First-principles data

Compound	Symmetry	Method	Mean density of states in a window of roughly ±0.4 eV centred on E_F [states/eV per atom]
Pt2Zn3Sn2	P63/mmc	hybrid DFT (HSE06)	0.231